Calculated properties

Ag4Al (space group Immm) by PET-MAD-S 1.6 (machine-learned potential) → incompressibility 84 GPa
Be2SiGeP3Sb (space group P1) by DFT (PBEsol) → incompressibility 83 GPa
MgBeZn4Se6 (space group P3m1) by DFT (PBEsol) → incompressibility 63 GPa
tetragonal TiTa2Mn (space group P4/mmm) by DFT (PBEsol) → incompressibility 196 GPa
tetragonal Ba2PdAgC (space group P4/mmm) by MACE-MPA-0 (machine-learned potential) → incompressibility 41 GPa
trigonal La2Tl2SSe3 (space group P3m1) by PET-OMAD-S (machine-learned potential) → incompressibility 38 GPa
Ga5P2AsSb2 (space group I-4m2) by DFT (PBEsol) → incompressibility 66 GPa
Ca4H3F5 (space group P-43m) by DFT (r2SCAN) → incompressibility 72 GPa
monoclinic TlNbO4 (space group P2/c) by SevenNet-0+D3(BJ) (machine-learned potential) → incompressibility 132 GPa
monoclinic Pb3Si5 (space group Cm) by DFT (PBEsol) → incompressibility 54 GPa
tetragonal Ti4TaCo5 (space group P4/mmm) by SevenNet-0 (machine-learned potential) → incompressibility 165 GPa
Ti2AgAl3 (space group P3m1) by PET-OMAD-S (machine-learned potential) → incompressibility 100 GPa